Calculations on the etch step *RhF2 + *F → RhF3(g) (the Rh is an adatom, and takes F from the terrace) on Rh(111) with 9.1 F/nm² on the terrace (0.99 nm² cell) with rev-vdW-DF2//r²SCAN+rVV10 (remark: not checked against measurements; its electronic state is in doubt; r2SCAN+rVV10's magnetism here may be an artefact; the open-shell product is less sure) yield a ΔE to the separated products of 2.14 eV, a desorption energy of the volatile product of 2.12 eV and a desorption energy of the gaseous product from its lowest adsorbed form found of 2.53 eV.

Calculations on the reaction Ru(tmm)(CO)3 → Ru(tmm)(CO)2* + CO* (Ru(tmm)(CO)3 = tricarbonyl(trimethylenemethane)ruthenium) at a full inhibitor layer of aniline (bound by aniline → C6H6N* + ½ H2; 2.6 per nm²) on bare Mo(110) (1.54 nm² cell) with optB88-vdW//r²SCAN+rVV10 (remark: not checked against measurements; the inhibitors move aside, over an unknown barrier) yield an energy change of reaction from isolated reactants to adsorbed products of -0.03 eV.